Calculated properties

formula & method & result \\
\hline
Cmcm ScGe2(010) on Pnma Sb2S3(100) & r²SCAN+rVV10 & minimum interfacial distance 2.63 Å; interfacial dipole energy -1.37 eV \\
P21/c Co2Al9(101)/Pmn21 Cu2HgSiSe4(110) & r²SCAN+rVV10 & minimum interfacial distance 2.34 Å; interfacial dipole energy -0.13 eV \\
Immm Ti3B4(001)/C2/c zirconium molybdate (001) & r²SCAN+rVV10 & minimum interfacial distance 1.88 Å; interfacial dipole energy -1.45 eV \\
P4/mmm MnGa(001)/P-4m2 InGaP2(001) [zincblende (100)] & r²SCAN+rVV10 & minimum interfacial distance 2.38 Å \\